[hybrid DFT (HSE06)] Zn6S2Te3Se (P1), at 2 GPa: longest distance from S to its first shell of neighbours = 2.382 Å, change in volume = -3.177 %
[DFT (r2SCAN)] monoclinic Pb₆STe₅ (#12), -1% biaxial strain parallel to (010): longest distance from S to its first shell of neighbours = 3.073 Å, strain normal to the (010) plane = 0.694 %
[hybrid DFT (HSE06)] Cs2SeS2 (Cmc21): longest distance from S to its first shell of neighbours = 2.214 Å
[hybrid DFT (HSE06)] LiSeAsS (Cm), +0.5% biaxial strain in the (100) plane: longest distance from S to its first shell of neighbours = 2.177 Å
[HSE06+D3] monoclinic C₁₆H₁₀HgN₄S₄ (#5), -0.8% biaxial strain parallel to (001): longest distance from S to its first shell of neighbours = 1.722 Å
[r2SCAN+rVV10] Pb3CdSSe3 (Imm2), -1% uniaxial strain along [100]: longest distance from S to its first shell of neighbours = 2.912 Å, mean transverse strain = 0.255 %
[hybrid DFT (HSE06)] BaSrHfS4 (Cmmm), +0.5% biaxial strain in the (001) plane: longest distance from S to its first shell of neighbours = 2.576 Å, strain normal to the (001) plane = -0.419 %
[HSE06+D3] orthorhombic PSF₃ (#31), at p = 8 GPa: longest distance from S to its first shell of neighbours = 1.845 Å, change in volume = -30.83 %